Simulation summary

a thermal average over PBEsol's bands (fitted to HSE06's) run on ordered Mg0.5Zn0.5S (space group #33), carriers: electrons finished: electrons' conductivity mass on HSE06's bands = 0.252 mₑ
r2SCAN run on CaP (calcium monophosphide) (space group #189) finished: electronic permittivity by r2SCAN = 7.27
anisotropic Eliashberg theory in r²SCAN run on Ag3S4Si (space group #31), spin-orbit: if heavy finished: superconducting temperature by anisotropic Eliashberg theory in r2SCAN, with any correction for spin-orbit coupling = 3.1 K
PBEsol+U, on the structure from r²SCAN, of the electrons alone, at long wavelengths run on FeO6SrTe (space group #5) finished: birefringence = 0.668, refractive index = 2.273
r2SCAN run on La5Au2 (space group C2/c), (001) surface finished: work function = 2.95 eV
HSE06 run on ordered Cd0.5Zn0.5S (space group #115) finished: net moment = 0.00 μB/atom
r2SCAN run on Hg4BeSe5 (space group I-4), (110) surface finished: surface energy = 0.30 J/m2
r2SCAN run on (131)-oriented C6NbZr5 surface (space group #12) finished: work function = 3.70 eV
r2SCAN run on Tl2MnSnTe4 (space group I-42m) finished: density = 6.80 g/cm³, energy above competing phases = -4 meV/atom, cohesive energy = 2.87 eV/atom
r2SCAN run on BO6V3 (space group #62) finished: volume = 9.5 Å³/atom
Boltzmann equation in r²SCAN+U run on A-site-ordered perovskite Cu3Fe4NdO12 finished: share of the lattice thermal conductivity that is tunnelling between modes at 300 K by the Boltzmann equation in r2SCAN+U = 6.00 %, mean width of the phonons, as a share of their frequency, at 300 K by the Boltzmann equation in r2SCAN+U = 1.50 %
strained cells' levels (r²SCAN, without spin-orbit coupling) run on Cu2S (dicopper sulfide) (space group #96), temperature: 600, bands: hse06, carriers: electrons, doping: 19 finished: electrons' deformation potential = 5.9 eV